DFT results

| crystal | symmetry | case | method | remark | top zone-centre optical mode [cm-1] |
|---|---|---|---|---|---|
| Sr2Bi2O2S3 | C2/m | - | PBEsol | without LO-TO splitting | 560 |
| orthorhombic AlPt₂Sc₃ | No. 71 | -3% biaxial strain in the (001) plane, other dimensions held | PBEsol | without LO-TO splitting | 409 |
| ZnSnSbBi | R3m | - | PBEsol | without LO-TO splitting | 182 |
| tetragonal Ag₃Sc₂Ba | No. 123 | - | PBEsol | without LO-TO splitting | 200 |
| orthorhombic GaPd₄ | No. 65 | - | HSE06 | without LO-TO splitting | 235 |
| monoclinic CaSrN₄ | No. 5 | +1% uniaxial strain along [010] | MACE-MPA-0 (machine-learned potential) | without LO-TO splitting | 1476 |
| tetragonal Cd₄MgTe₅ | No. 119 | - | PET-OMAD-S (machine-learned potential) | without LO-TO splitting | 263 |
| α-IrV | - | +1.2% uniaxial strain along [010] | PBEsol | without LO-TO splitting | 337 |